Within DFT (r2SCAN), MgHg2Zn3Te6 in P3m1 (uniaxial strain ∥ [0001]: -3.6%, transverse dimensions constant) is found to have a minimum optical phonon frequency ω_min at the Γ point (imaginary modes negative) of 14.29 cm^-1.
In4SbBi3 in P-43m was studied in r2SCAN+D3(BJ)+SOC, where its volume per atom equals 37.3 A^3/atom.
Within HSE06+D3(BJ), Al2SnSi3O11 in P1 is found to have a theoretical band-gap energy of 4.37 eV.
RuW2AlN4 in P3m1 was studied in hybrid DFT (HSE06), where its E_f equals -0.19 eV per atom.